First-principles data

We ran HSE06 on tetragonal NiSO (P4/nmm) and found that its calculated band-gap energy is 0.0 eV. When trigonal FeC₆Sn₂N₆ (P-3) is calculated with HSE12s+SOC, the m_e* is 1.45 m_e. We ran HSE06 on a neutral As-on-Sb antisite (site 2 of 2) in Ga7PAs4Sb2 (C2) (28-atom cell) and found that its calculated maximum gap around the Fermi energy is 0.908 eV and its calculated E_gap (HOMO-LUMO) is 0.908 eV. When the (10-10) surface of Ni3Ga2Al (P-3m1) (10.5 Å film) is calculated with HSEsol, the vacuum work function is 4.8 eV.